DFT results

Cs2YInI6 in No. 225 / r2SCAN+rVV10 / distance between the nearest yttrium and iodine atoms 3.00 Å / distance between the nearest indium and iodine atoms 3.25 Å / distance between the nearest cesium and iodine atoms 4.42 Å
YMgTiS4 in No. 74 / DFT-r2SCAN / energy offset ΔE to the next same-spin valence band 1.62 eV
ZrZnGa6 in Cmmm / DFT-r2SCAN / avg. Bader vol. (Zr) 15.3 Å^3 / avg. Bader vol. (Zn) 15.7 Å^3 / avg. Bader vol. (Ga) 18.0 Å^3
lithium manganese oxide in No. 12 / r2SCAN+U / second-order elastic constant C46 21.1 GPa
Y2PdCu3 in No. 69 / DFT-r2SCAN / heat of formation -0.4 eV atom⁻¹
Fe3Ni7Pd2 in C2/m / DFT-r2SCAN / heat of formation 0.0 eV atom⁻¹
Zr2ON2 in No. 1 / DFT-r2SCAN / avg. Bader vol. (Zr) 10.9 Å^3 / avg. Bader vol. (O) 13.5 Å^3 / avg. Bader vol. (N) 14.9 Å^3
La2Co2Zn3 in No. 12 / DFT-r2SCAN / number of electrons in occupied 5d states per La atom 2.7 / occupied La 5d band centre relative to E_F -2.02 eV / number of electrons in occupied 4f states per La atom 0.2 / occupied La 4f band centre relative to E_F -1.38 eV / number of electrons in occupied 3d states per Co atom 7.9 / occupied Co 3d band centre relative to E_F -1.96 eV
Ca2Au4Ga3Al in No. 115 / DFT-r2SCAN / reflectivity at 450 nm 66 % / reflectivity at 550 nm 69 % / reflectivity at 633 nm 62 % / reflectivity at 650 nm 62 %
Mn6SbO12 in No. 148 / r2SCAN+U / number of electrons in occupied 3d states per Mn atom 4.9 / occupied Mn 3d band centre relative to E_F -3.98 eV / number of electrons in occupied 5s states per Sb atom 0.7 / occupied Sb 5s band centre relative to E_F -9.01 eV / number of electrons in occupied 5p states per Sb atom 1.0 / occupied Sb 5p band centre relative to E_F -5.74 eV
LiCrP2S6 in No. 15 / DFT-HSE06 / calculated E_gap 3.0 eV
LiSrSb in No. 62 / DFT-HSE06 / calculated smallest valence-to-conduction band separation at the same k-point 1.18 eV / calculated E_gap with SO coupling 1.00 eV / calculated E_g^dir (with SOC) 1.00 eV
LaAuSnTe3 in Cmcm / DFT-HSE06 / calculated E_gap 0.6 eV
CuMn2(PO4)3 in No. 2 / r2SCAN+U / heat of formation -2.1 eV atom⁻¹
Lu2CTe in No. 194 / DFT-r2SCAN / number of electrons in occupied 5d states per Lu atom 2.0 / number of electrons in occupied 4f states per Lu atom 14 / occupied Lu 4f band centre relative to E_F -4.73 eV / number of electrons in occupied 2p states per C atom 3.4 / occupied C 2p band centre relative to E_F -2.02 eV / number of electrons in occupied 5s states per Te atom 1.6
Hf3TiAs4 in P3m1 / DFT-r2SCAN / imaginary part of the interband dielectric function at 3 eV 11 / imaginary part of the interband dielectric function at 5 eV 9.5